We ran rev-vdW-DF2//r²SCAN+rVV10 on the removal of one surface atom as SiF4(g) on initially bare Si0.5Ge0.5(100), with buckled dimers (p(2×2)), after adsorbing 16.3 F per nm² (1.23 nm^2 surface supercell) (remark: not checked against measurements; a rebuilt layer, which a real surface needn't reach; an upper bound; one random arrangement of the alloy) and found that its minimum removal energy over the sites sampled, any ligands coming from the surface is 0.86 eV.

When the removal of one surface atom as AlF3(g) on initially clean RuAl(110) after adsorption of 16.0 F atoms per nm² (1.00 nm^2 surface supercell) is calculated with r²SCAN+rVV10 (remark: not checked against measurements; a rebuilt layer, which a real surface needn't reach; an upper bound; r2SCAN+rVV10's magnetism here may be an artefact), the minimum removal energy over the sites sampled, any ligands coming from the surface is 2.88 eV.

We ran HSE06//r²SCAN+rVV10 on the removal of one surface atom as SiF4(g) on β-Si3N4 (0001) facet capped with 6.0 F and 6.0 NH per nm² and further modified by swapping out single N atoms for 3 F each at a density of 2.7 swaps per nm² (1.50 nm^2 surface supercell) (remark: not checked against measurements; a rebuilt layer, which a real surface needn't reach; an upper bound; this coverage is unstable against its neighbours, or a lower structure was missed) and found that its minimum removal energy over the sites sampled, any ligands coming from the surface is 2.20 eV.

When the removal of one surface atom as Ge(g) on initially clean Ge(100)-p(2×2) with buckled dimers after adsorption of 12.5 O atoms per nm² (1.28 nm^2 surface supercell) is calculated with rev-vdW-DF2//r²SCAN+rVV10 (remark: not checked against measurements; a rebuilt layer, which a real surface needn't reach; an upper bound), the minimum removal energy over the sites sampled, any ligands coming from the surface is 5.35 eV.

We ran HSE06//r²SCAN+rVV10 on the removal of one surface atom as SiF4(g) on initially bare, fully dehydroxylated (siloxane-bridged) α-quartz SiO2(0001) after loss of 7.0 O/nm² and uptake of 2 F per O lost (1.44 nm^2 surface supercell) (remark: not checked against measurements; a rebuilt layer, which a real surface needn't reach; an upper bound) and found that its minimum removal energy over the sites sampled, any ligands coming from the surface is 1.17 eV.

When the removal of one surface atom as AlF3(g) on structurally rearranged OH-functionalized amorphous Al2O3 surface following OH-to-F ligand exchange at 5.4 nm⁻² (1.11 nm^2 surface supercell) is calculated with HSE06//r²SCAN+rVV10 (remark: not checked against measurements; a rebuilt layer, which a real surface needn't reach; an upper bound; one patch of a glass that a learned potential made), the minimum removal energy over the sites sampled, any ligands coming from the surface is 3.19 eV.

We ran r²SCAN+rVV10 on the removal of one surface atom as IrF(g) on F-covered Ir(111) at a coverage of 5.2 F atoms/nm², starting from the clean surface (0.76 nm^2 surface supercell) (remark: not checked against measurements; an upper bound) and found that its minimum removal energy over the sites sampled, any ligands coming from the surface is 8.17 eV.

We ran rev-vdW-DF2//r²SCAN+rVV10 on the removal of one surface atom as AlF(g) on initially bare Al(100), after adsorbing 6.3 F per nm² (1.27 nm² cell) (remark: not checked against measurements; a rebuilt layer, which a real surface needn't reach; an upper bound) and found that its minimum removal energy over the sites sampled, any ligands coming from the surface is 2.42 eV.

We ran RPBE//r²SCAN+rVV10 on the removal of one surface atom as Cu(g) on H-covered Cu(100) at a coverage of 1.0 H atoms/nm², starting from the clean surface (1.01 nm^2 surface supercell) (remark: not checked against measurements; an upper bound) and found that its minimum removal energy over the sites sampled, any ligands coming from the surface is 3.35 eV.

When the removal of one surface atom as PtH(g) on H-covered Pt(111) at a coverage of 3.7 H atoms/nm², starting from the clean surface (0.80 nm^2 surface supercell) is calculated with rev-vdW-DF2//r²SCAN+rVV10 (remark: not checked against measurements; an upper bound; r2SCAN+rVV10's magnetism here may be an artefact), the minimum removal energy over the sites sampled, any ligands coming from the surface is 6.15 eV.

We ran r²SCAN+rVV10 on the removal of one surface atom as TiBr3(g) on initially clean TiN(100) after adsorption of 11.2 Br atoms per nm² (0.71 nm^2 surface supercell) (remark: not checked against measurements; a rebuilt layer, which a real surface needn't reach; an upper bound) and found that its minimum removal energy over the sites sampled, any ligands coming from the surface is 1.82 eV.

We ran r²SCAN+rVV10 on the removal of one surface atom as WCl(g) on Cl-covered W(110) at a coverage of 10.6 Cl atoms/nm², starting from the clean surface (0.85 nm^2 surface supercell) (remark: not checked against measurements; an upper bound) and found that its minimum removal energy over the sites sampled, any ligands coming from the surface is 8.43 eV.

When the removal of one surface atom as ZnCl2(g) on initially clean a-InGaZnO4 after O → 2 Cl exchange at 6.0 O sites per nm² (1.16 nm^2 surface supercell) is calculated with rev-vdW-DF2//r²SCAN+rVV10 (remark: not checked against measurements; a rebuilt layer, which a real surface needn't reach; an upper bound; one patch of a glass that a learned potential made), the minimum removal energy over the sites sampled, any ligands coming from the surface is 1.54 eV.

We ran RPBE//r²SCAN+rVV10 on the removal of one surface atom as SiCl2(g) on Si(100)-(2×1) with mixed OH/H termination (one OH and one H on every dimer, all OH on a common side of the row) in which 2.5 OH/nm² have been swapped for Cl (1.18 nm^2 surface supercell) (remark: not checked against measurements; an upper bound) and found that its minimum removal energy over the sites sampled, any ligands coming from the surface is 4.34 eV.

We ran HSE06//r²SCAN+rVV10 on the removal of one surface atom as HfF4(g) on (-111) surface of monoclinic HfO2, bare at first, after ligand exchange of 3.1 O per nm² at a ratio of 2 F per O (1.31 nm^2 surface supercell) (remark: not checked against measurements; an upper bound) and found that its minimum removal energy over the sites sampled, any ligands coming from the surface is 5.45 eV.

When the removal of one surface atom as SF4(g) on monolayer MoS2 with 2.9 × 10¹⁴ cm⁻² of adsorbed fluorine (1.40 nm^2 surface supercell) is calculated with RPBE//r²SCAN+rVV10 (remark: not checked against measurements; a rebuilt layer, which a real surface needn't reach; an upper bound; its electronic state is in doubt), the minimum removal energy over the sites sampled, any ligands coming from the surface is 6.70 eV.

We ran RPBE//r²SCAN+rVV10 on the removal of one surface atom as InF3(g) on initially clean InP(110) after adsorption of 4.1 F atoms per nm² (1.47 nm^2 surface supercell) (remark: not checked against measurements; a rebuilt layer, which a real surface needn't reach; an upper bound) and found that its minimum removal energy over the sites sampled, any ligands coming from the surface is 2.83 eV.

When the removal of one surface atom as RuOCl4(g) on Cl adsorbed at 7.9 nm⁻² on Ru(0001) bearing a 0.25 ML (2×2) adlayer of hcp-site O (1.01 nm^2 surface supercell) is calculated with RPBE//r²SCAN+rVV10 (remark: not checked against measurements; an upper bound), the minimum removal energy over the sites sampled, any ligands coming from the surface is 3.97 eV.

When the removal of one surface atom as H2O(g) on w-ZnO(10-10) (wurtzite) following HCl adsorption on the clean surface to θ = 8.9 nm⁻² (1.34 nm^2 surface supercell) is calculated with RPBE//r²SCAN+rVV10 (remark: not checked against measurements; a rebuilt layer, which a real surface needn't reach; an upper bound), the minimum removal energy over the sites sampled, any ligands coming from the surface is 0.84 eV.

When the removal of one surface atom as H2O(g) on rearranged form of bare β-Ga2O3(010), after adsorbing 2.9 HF per nm² (1.37 nm² cell) is calculated with RPBE//r²SCAN+rVV10 (remark: not checked against measurements; a rebuilt layer, which a real surface needn't reach; an upper bound), the minimum removal energy over the sites sampled, any ligands coming from the surface is 1.55 eV.

When the removal of one surface atom as TiCl3(g) on rearranged form of bare C54-TiSi2(001), after adsorbing 11.5 Cl per nm² (1.57 nm² cell) is calculated with rev-vdW-DF2//r²SCAN+rVV10 (remark: not checked against measurements; a rebuilt layer, which a real surface needn't reach; an upper bound), the minimum removal energy over the sites sampled, any ligands coming from the surface is 2.09 eV.

We ran r²SCAN+rVV10 on the removal of one surface atom as Mo(g) on N-covered Mo(100) at a coverage of 10.1 N atoms/nm², starting from the clean surface (0.79 nm^2 surface supercell) (remark: not checked against measurements; a rebuilt layer, which a real surface needn't reach; an upper bound; r2SCAN+rVV10's magnetism here may be an artefact) and found that its minimum removal energy over the sites sampled, any ligands coming from the surface is 6.80 eV.

We ran rev-vdW-DF2//r²SCAN+rVV10 on the removal of one surface atom as GaF3(g) on GaN(0001), with OH on three in four of the top Ga atoms and H2O on the rest, after adsorbing 5.7 HF per nm² (1.05 nm² cell) (remark: not checked against measurements; a rebuilt layer, which a real surface needn't reach; an upper bound; the polar slab has an unscreened field; the starting surface has a lower form) and found that its minimum removal energy over the sites sampled, any ligands coming from the surface is 3.33 eV.

When the removal of one surface atom as H2O(g) on initially clean anatase TiO2(101) after adsorption of 3.4 HCl/nm² (1.16 nm^2 surface supercell) is calculated with RPBE//r²SCAN+rVV10 (remark: not checked against measurements; an upper bound), the minimum removal energy over the sites sampled, any ligands coming from the surface is 0.64 eV.

We ran HSE06//r²SCAN+rVV10 on the removal of one surface atom as GaF(g) on initially bare GaAs(110), after adsorbing 0.7 HF per nm² (1.35 nm² cell) (remark: not checked against measurements; an upper bound) and found that its minimum removal energy over the sites sampled, any ligands coming from the surface is 2.32 eV.

We ran r²SCAN+rVV10 on the removal of one surface atom as InCl3(g) on initially clean bixbyite In2O3(111) after adsorption of 6.8 HCl/nm² (1.78 nm^2 surface supercell) (remark: not checked against measurements; a rebuilt layer, which a real surface needn't reach; an upper bound) and found that its minimum removal energy over the sites sampled, any ligands coming from the surface is 2.19 eV.

When the removal of one surface atom as Au(g) on Br-covered Au(100) at a coverage of 0.7 Br atoms/nm², starting from the clean surface (1.34 nm^2 surface supercell) is calculated with r²SCAN+rVV10 (remark: not checked against measurements; an upper bound), the minimum removal energy over the sites sampled, any ligands coming from the surface is 4.14 eV.

When the removal of one surface atom as CCl4(g) on 4H-SiC(0001), with one H on each top Si atom, after adsorbing 4.1 HCl per nm² (0.98 nm^2 surface supercell) is calculated with rev-vdW-DF2//r²SCAN+rVV10 (remark: not checked against measurements; a rebuilt layer, which a real surface needn't reach; an upper bound; on the hexagonally stacked one of this polytype's two terraces), the minimum removal energy over the sites sampled, any ligands coming from the surface is 10.72 eV.

When the removal of one surface atom as YCl3(g) on hydroxylated bixbyite Y2O3(111), with 3.1 bridging OH per nm², after replacing 3.1 OH per nm² by Cl (1.94 nm² cell) is calculated with HSE06//r²SCAN+rVV10 (remark: not checked against measurements; an upper bound), the minimum removal energy over the sites sampled, any ligands coming from the surface is 7.48 eV.

We ran rev-vdW-DF2//r²SCAN+rVV10 on the removal of one surface atom as Ag(g) on Cl-covered Ag(100) at a coverage of 12.0 Cl atoms/nm², starting from the clean surface (1.33 nm^2 surface supercell) (remark: not checked against measurements; a rebuilt layer, which a real surface needn't reach; an upper bound) and found that its minimum removal energy over the sites sampled, any ligands coming from the surface is 2.61 eV.

When the removal of one surface atom as AlBr3(g) on AlN(0001), with NH2 on three in four of the top Al atoms and NH3 on the rest, after replacing 9.0 NH2 per nm² by Br (1.00 nm² cell) is calculated with r²SCAN+rVV10 (remark: not checked against measurements; a rebuilt layer, which a real surface needn't reach; an upper bound; the polar slab has an unscreened field), the minimum removal energy over the sites sampled, any ligands coming from the surface is 0.91 eV.

We ran rev-vdW-DF2//r²SCAN+rVV10 on the removal of one surface atom as PdCl2(g) on Cl-covered Pd(110) at a coverage of 2.3 Cl atoms/nm², starting from the clean surface (0.86 nm^2 surface supercell) (remark: not checked against measurements; an upper bound; its electronic state is in doubt; r2SCAN+rVV10's magnetism here may be an artefact) and found that its minimum removal energy over the sites sampled, any ligands coming from the surface is 5.09 eV.